Computed values

formula, system, method, remark, common logarithm of the reaction rate in s⁻¹ per open site under 1 Torr of reactant gas at 100 °C, common logarithm of the reaction rate in s⁻¹ per open site under 1 Torr of reactant gas at 200 °C, common logarithm of the reaction rate in s⁻¹ per open site under 1 Torr of reactant gas at 300 °C, common logarithm of the reaction rate in s⁻¹ per open site under 1 Torr of reactant gas at 400 °C
α-cristobalite SiO2(101) with 4.9 single silanols per nm², "reaction O-Zr(NMe2)3* + H2S → O-Zr(NMe2)2(SH)* + HNMe2 (co-reactant's ligand exchange; following O-H* + Zr(NMe2)4 → O-Zr(NMe2)3* + HNMe2; the grafted Zr is bonded to one O and one OH of the surface), 1.63 nm² cell", transition-state theory on RPBE//r2SCAN+rVV10, r2SCAN+rVV10 missed its lab check on barriers; the starting surface has a lower form, -3.3, -2.2, -1.5, -1.0